Simulation summary

PET-OMat-S (machine-learned potential) gives ordered PbSi0.5Ge1.5 (P3m1, trigonal) (+2% biaxial strain in the (0001) plane) a cell volume per atom of 30.2 A^3/atom.